First-principles data

We ran PBE0-D3(BJ)//ωB97X-D3(BJ) on the gas-phase EI fragmentation pathway YH₂(NH₂) + e⁻ → YH(NH₂) + H⁺ + 2e⁻ (remark: not checked against measurements) and found that its thermochemical threshold Eth(0 K) is 16.54 eV.